PET-OMat-S (machine-learned potential) run on CaSr₂AsBr₃ [P4/mmm, No. 123] finished: bulk modulus = 33 GPa
PET-OMat-S+D3(BJ) (machine-learned potential) run on 1T-hafnium diselenide finished: bulk modulus = 40 GPa
EAM (force field) run on Ag₃CuMg₂ [R-3m, No. 166] finished: bulk modulus = 80 GPa
PET-OMAD-S (machine-learned potential) run on ordered AlAs₀.₂₅Sb₀.₇₅ [R3m, No. 160] finished: bulk modulus = 54 GPa
PET-MAD-S 1.6 (machine-learned potential) run on GaIn₃Al₂N₆ [Cm, No. 8] finished: bulk modulus = 170 GPa
PET-MAD-S 1.6 (machine-learned potential) run on indium fluoride [R-3m, No. 166] finished: bulk modulus = 100 GPa
GFN1-xTB (tight binding) run on SnSi4C3Ge2 [P3m1] finished: bulk modulus = 114 GPa
PET-OMat-S+D3(BJ) (machine-learned potential) run on Sn₃ZrHfS₅Se₅ [P3m1, No. 156] finished: bulk modulus = 36 GPa